Simulation summary

With LMBJ, we obtain for HfGeO4 (I-4m2) a hole effective mass (harmonic mean over directions) of 3.760 m_e.
With vdW-DF3-opt2, we obtain for LiNaNb2S6 (Pmm2) (remark: doubtful: the gap is so narrow that the bands may be inverted) a hole effective mass (harmonic mean over directions) of 1.252 m_e.